Simulation summary

Pd at the coincidence interface of Mo(110) with Ta-terminated WC-type TaN(0001), most stable site, one solute atom per 1.05 nm², matched at 15:14 surface cells, rotated by 0.4°, TaN strained by 1.4% and -0.7% by r2SCAN (remark: an idealized interface, with no sites tried inside the TaN) -> shortest Pd-Ta distance from the solute 2.71 Å, shortest Pd-Mo distance from the solute 2.72 Å, Bader charge of the Pd solute -1.02 e, Hirshfeld magnetic moment of the Pd solute 0.00 μB, Voronoi volume of the Pd solute 16.6 Å³